MnRhO4 (I41md) was studied in r2SCAN+U, where its E_form equals -1.42 eV atom⁻¹.

Within r2SCAN+rVV10, CrGeTe6 (C2/m) is found to have a ⟨V_Bader⟩(Cr) of 12.4 Å3, a ⟨V_Bader⟩(Ge) of 19.3 Å3 and a ⟨V_Bader⟩(Te) of 34.3 Å3.